DFT results

Compound & Symmetry & Case & Functional & Remark & Result & experiment \\
\hline
Ti & No. 225 & - & DFT-PBEsol & - & density of states within about 0.2 eV of the Fermi level 1.648 states/eV per atom; mean Fermi velocity 3.567 10⁵ m/s; shear modulus (Hill average) 37.25 GPa; Young's modulus (Hill average) 100.8 GPa; elastic constant C11 140.1 GPa; elastic constant C12 101.6 GPa & Ti (P63/mmc): shear modulus 44.8 GPa (polycrystal, 298 K); Ti (hcp, P63/mmc): Young's modulus 117 GPa \\
AlB$_{2}$P$_{2}$As & No. 156 & - & MACE-MPA-0 (machine-learned potential) & - & bulk modulus 99 GPa & - \\
Fe-Co-Pt-Ru compound Fe$_{2}$CoPt$_{2}$Ru$_{3}$ & No. 25 & - & DFT-PBE & - & theoretical band gap 0.00 eV & - \\
Co-Pd-Ni compound CoPd$_{2}$Ni & No. 8 & - & SevenNet-l3i5 (machine-learned potential) & - & formation energy 0.04 eV/atom & - \\
Si$_{5}$C$_{3}$ & No. 160 & under 3 GPa & PBE+D3(BJ) & - & volume 11.1 Å³/atom & - \\
SiO$_{2}$ & No. 182 & - & DFT-PBE & doubtful & lowest optical phonon at the zone centre (negative if imaginary) -43.24 cm⁻¹ & - \\
calcium strontium titanium oxide CaSrTi$_{2}$O$_{6}$ & No. 38 & -1% isotropic strain within the (001) plane & DFT-PBE & - & mean electron effective mass 0.64 m_e & - \\
WSTe & No. 187 & +2% strain applied along the [1$\bar{1}$00] axis & PBE+D3(BJ) & - & energy relative to the unstrained cell 3.718 meV/atom; uniaxial stress, positive in tension 3.088 GPa & - \\
titanium tantalum nitride TiTaN$_{2}$ & No. 123 & - & AM05 & - & volume 9.9 Å³/atom & - \\
indium aluminum nitride In$_{3}$AlN$_{4}$ & No. 166 & - & MACE-MPA-0 (machine-learned potential) & - & elastic constant C44 99.61 GPa; Poisson's ratio (Hill average) 0.279; longitudinal speed of sound in a polycrystal 6.552 km/s; transverse speed of sound in a polycrystal 3.630 km/s; elastic Debye temperature 528.2 K & - \\
W$_{2}$MoTe$_{2}$SSe$_{3}$ & - & nanosheet & HSE06@PBE & - & theoretical smallest direct gap 1.876 eV & - \\
IrCuAl2 & Cmme & -1.2% biaxial strain in the (010) plane & DFT-PBEsol & - & density of states within about 0.2 eV of the Fermi level 0.073 states/eV per atom; energy relative to the unstrained cell 4.966 meV/atom; mean in-plane stress, positive in tension -5.023 GPa & - \\